{"compound": "tetragonal Ca5Ag4Au", "space_group": "P4/mmm, tetragonal", "method": "r²SCAN", "elastic constant C11 [GPa]": 61.3, "elastic constant C12 [GPa]": 33.8, "elastic constant C13 [GPa]": 33.5, "elastic constant C33 [GPa]": 60.5, "elastic constant C44 [GPa]": 19.1, "elastic constant C66 [GPa]": 19.0}
{"compound": "orthorhombic NiPd5Al6", "space_group": "Immm, orthorhombic", "method": "r²SCAN", "elastic constant C11 [GPa]": 278, "elastic constant C12 [GPa]": 148, "elastic constant C13 [GPa]": 88.1, "elastic constant C22 [GPa]": 219, "elastic constant C23 [GPa]": 149, "elastic constant C33 [GPa]": 275}
{"compound": "triclinic BaCuPd2F8", "space_group": "P-1, triclinic", "method": "r²SCAN", "elastic constant C11 [GPa]": 84.3, "elastic constant C12 [GPa]": 49.4, "elastic constant C13 [GPa]": 55.6, "elastic constant C22 [GPa]": 75.8, "elastic constant C23 [GPa]": 44.4, "elastic constant C33 [GPa]": 75.2}
{"compound": "MnVO(PO4)", "space_group": "P-1", "method": "r2SCAN+U", "elastic constant C11 [GPa]": 187, "elastic constant C12 [GPa]": 43.2, "elastic constant C13 [GPa]": 68.9, "elastic constant C22 [GPa]": 193, "elastic constant C23 [GPa]": 46.5, "elastic constant C33 [GPa]": 170}
{"compound": "monoclinic AuSn4P2", "space_group": "C2/m, monoclinic", "method": "r2SCAN+rVV10", "elastic constant C11 [GPa]": 122, "elastic constant C12 [GPa]": 48.0, "elastic constant C13 [GPa]": 58.1, "elastic constant C22 [GPa]": 114, "elastic constant C23 [GPa]": 24.3, "elastic constant C33 [GPa]": 81.0}
{"compound": "Ba3Mn2WO9", "space_group": "P-3m1", "method": "r2SCAN+U", "elastic constant C11 [GPa]": 262, "elastic constant C12 [GPa]": 92.2, "elastic constant C13 [GPa]": 74.1, "elastic constant C33 [GPa]": 281, "elastic constant C44 [GPa]": 65.6, "elastic constant C14 [GPa]": 25.6}
{"compound": "hexagonal hafnium(IV) telluride", "space_group": "P63mc, hexagonal", "method": "r2SCAN+rVV10", "elastic constant C11 [GPa]": 82.7, "elastic constant C12 [GPa]": 17.1, "elastic constant C13 [GPa]": 8.8, "elastic constant C33 [GPa]": 34.3, "elastic constant C44 [GPa]": 7.9}
{"compound": "monoclinic yttrium monocarbide", "space_group": "C2/m, monoclinic", "method": "r2SCAN+rVV10", "elastic constant C11 [GPa]": 68.7, "elastic constant C12 [GPa]": 42.9, "elastic constant C13 [GPa]": 33.7, "elastic constant C22 [GPa]": 191, "elastic constant C23 [GPa]": 14.3, "elastic constant C33 [GPa]": 254}
{"compound": "Sc2ZrRh3Ge3", "space_group": "Amm2", "method": "r²SCAN", "elastic constant C44 [GPa]": 79.8, "elastic constant C55 [GPa]": 82.9, "elastic constant C66 [GPa]": 87.8}
{"compound": "rhombohedral Zn2Ti3O8", "space_group": "R-3m, rhombohedral", "method": "r²SCAN", "elastic constant C11 [GPa]": 345, "elastic constant C12 [GPa]": 122, "elastic constant C13 [GPa]": 89.7, "elastic constant C33 [GPa]": 190, "elastic constant C44 [GPa]": 29.9, "elastic constant C14 [GPa]": 17.5}
{"compound": "rhombohedral Nb3VSe8", "space_group": "R-3m, rhombohedral", "method": "r2SCAN+rVV10", "elastic constant C11 [GPa]": 120, "elastic constant C12 [GPa]": 20.7, "elastic constant C13 [GPa]": 12.8, "elastic constant C33 [GPa]": 46.4, "elastic constant C44 [GPa]": 7.5, "elastic constant C14 [GPa]": 0.0}
{"compound": "orthorhombic PrCoAl4", "space_group": "Pmma, orthorhombic", "method": "r²SCAN", "elastic constant C11 [GPa]": 168, "elastic constant C12 [GPa]": 66.0, "elastic constant C13 [GPa]": 45.0, "elastic constant C22 [GPa]": 197, "elastic constant C23 [GPa]": 55.1, "elastic constant C33 [GPa]": 167}
{"compound": "triclinic C24H30Fe4O14", "space_group": "P-1, triclinic", "method": "r2SCAN+rVV10", "elastic constant C44 [GPa]": 29.2, "elastic constant C55 [GPa]": 12.0, "elastic constant C66 [GPa]": 15.4, "elastic constant C14 [GPa]": 1.5, "elastic constant C15 [GPa]": 4.4, "elastic constant C16 [GPa]": 2.0}
{"compound": "hureaulite (Mn5(HPO4)2(PO4)2·4H2O)", "method": "r2SCAN+U", "elastic constant C11 [GPa]": 119, "elastic constant C12 [GPa]": 57.9, "elastic constant C13 [GPa]": 52.6, "elastic constant C22 [GPa]": 130, "elastic constant C23 [GPa]": 67.7, "elastic constant C33 [GPa]": 139}
{"compound": "monoclinic plumbic oxide", "space_group": "C2/m, monoclinic", "method": "r²SCAN", "elastic constant C46 [GPa]": -3.0}
{"compound": "tetragonal Ru2TaIn", "space_group": "P4/mmm, tetragonal", "method": "r²SCAN", "elastic constant C11 [GPa]": 359, "elastic constant C12 [GPa]": 197, "elastic constant C13 [GPa]": 142, "elastic constant C33 [GPa]": 325, "elastic constant C44 [GPa]": 106, "elastic constant C66 [GPa]": 119}
{"compound": "monoclinic CrFeGe2", "space_group": "P21, monoclinic", "method": "r²SCAN", "elastic constant C44 [GPa]": 77.5, "elastic constant C55 [GPa]": 80.0, "elastic constant C66 [GPa]": 85.2, "elastic constant C15 [GPa]": 7.4, "elastic constant C25 [GPa]": 6.4, "elastic constant C35 [GPa]": -2.8}
{"compound": "Sr2GeSb2", "space_group": "P21/c", "method": "r2SCAN+rVV10", "elastic constant C44 [GPa]": 18.5, "elastic constant C55 [GPa]": 22.3, "elastic constant C66 [GPa]": 28.5, "elastic constant C15 [GPa]": 0.4, "elastic constant C25 [GPa]": -6.3, "elastic constant C35 [GPa]": 8.4}
{"compound": "triclinic Ag3CuS2", "space_group": "P1, triclinic", "method": "r²SCAN", "elastic constant C44 [GPa]": 13.4, "elastic constant C55 [GPa]": 12.8, "elastic constant C66 [GPa]": 9.9, "elastic constant C14 [GPa]": 2.6, "elastic constant C15 [GPa]": 5.2, "elastic constant C16 [GPa]": -6.3}
{"compound": "hexagonal Hf4AlC2Se", "space_group": "P-6m2, hexagonal", "method": "r²SCAN", "elastic constant C11 [GPa]": 314, "elastic constant C12 [GPa]": 70.6, "elastic constant C13 [GPa]": 81.5, "elastic constant C33 [GPa]": 294, "elastic constant C44 [GPa]": 124}
{"compound": "orthorhombic Bi3GaSe6", "space_group": "Cmc21, orthorhombic", "method": "r2SCAN+rVV10", "elastic constant C44 [GPa]": 14.6, "elastic constant C55 [GPa]": 16.8, "elastic constant C66 [GPa]": 12.9}
{"compound": "Ca3AuAl3Sn2", "space_group": "P-62m", "method": "r²SCAN", "elastic constant C11 [GPa]": 108, "elastic constant C12 [GPa]": 35.4, "elastic constant C13 [GPa]": 31.5, "elastic constant C33 [GPa]": 127, "elastic constant C44 [GPa]": 56.4}
{"compound": "rhombohedral MgSn(BO3)2", "space_group": "R-3, rhombohedral", "method": "r²SCAN", "elastic constant C15 [GPa]": 8.1}
{"compound": "tetragonal Pd6GaAl", "space_group": "P4/mmm, tetragonal", "method": "r²SCAN", "elastic constant C11 [GPa]": 210, "elastic constant C12 [GPa]": 163, "elastic constant C13 [GPa]": 164, "elastic constant C33 [GPa]": 209, "elastic constant C44 [GPa]": 79.2, "elastic constant C66 [GPa]": 79.1}
{"compound": "orthorhombic Sr3Mg6In5", "space_group": "Immm, orthorhombic", "method": "r²SCAN", "elastic constant C11 [GPa]": 83.1, "elastic constant C12 [GPa]": 32.7, "elastic constant C13 [GPa]": 9.9, "elastic constant C22 [GPa]": 42.5, "elastic constant C23 [GPa]": 28.2, "elastic constant C33 [GPa]": 71.7}
{"compound": "trigonal Ti8Sn2C3N3", "space_group": "P-3m1, trigonal", "method": "r²SCAN", "elastic constant C11 [GPa]": 389, "elastic constant C12 [GPa]": 110, "elastic constant C13 [GPa]": 106, "elastic constant C33 [GPa]": 357, "elastic constant C44 [GPa]": 130, "elastic constant C14 [GPa]": 0.1}
{"compound": "orthorhombic TiTa6W5", "space_group": "Immm, orthorhombic", "method": "r²SCAN", "elastic constant C11 [GPa]": 350, "elastic constant C12 [GPa]": 181, "elastic constant C13 [GPa]": 191, "elastic constant C22 [GPa]": 358, "elastic constant C23 [GPa]": 171, "elastic constant C33 [GPa]": 351}
{"compound": "orthorhombic AgZnSb", "space_group": "Aem2, orthorhombic", "method": "r²SCAN", "elastic constant C44 [GPa]": 19.6, "elastic constant C55 [GPa]": 4.7, "elastic constant C66 [GPa]": 41.5}
{"compound": "trigonal ScAg3Zn8", "space_group": "P3m1, trigonal", "method": "r²SCAN", "elastic constant C11 [GPa]": 165, "elastic constant C12 [GPa]": 73.9, "elastic constant C13 [GPa]": 58.7, "elastic constant C33 [GPa]": 160, "elastic constant C44 [GPa]": 22.7, "elastic constant C14 [GPa]": 5.5}
{"compound": "triclinic Na7Al3O8", "space_group": "P-1, triclinic", "method": "r²SCAN", "elastic constant C24 [GPa]": 9.0, "elastic constant C25 [GPa]": 5.1, "elastic constant C26 [GPa]": 4.6, "elastic constant C34 [GPa]": -4.6, "elastic constant C35 [GPa]": 13.8, "elastic constant C36 [GPa]": 1.6}
{"compound": "tetragonal vanadium monoboride", "space_group": "I41/amd, tetragonal", "method": "r²SCAN", "elastic constant C11 [GPa]": 589, "elastic constant C12 [GPa]": 157, "elastic constant C13 [GPa]": 110, "elastic constant C33 [GPa]": 669, "elastic constant C44 [GPa]": 225, "elastic constant C66 [GPa]": 296}
{"compound": "Zr4C2As", "space_group": "Cmcm", "method": "r²SCAN", "elastic constant C11 [GPa]": 329, "elastic constant C12 [GPa]": 101, "elastic constant C13 [GPa]": 96.9, "elastic constant C22 [GPa]": 265, "elastic constant C23 [GPa]": 134, "elastic constant C33 [GPa]": 279}